Crystal; Case; Theory; Hirshfeld charge on the Se atom [e]; Least positive Hirshfeld charge on one F atom [e]; Most positive Hirshfeld charge on one F atom [e]
gaseous SeF3⁻; singlet, anion of: selenium trifluoride; ωB97X-D3(BJ); 0.04; -0.40; -0.24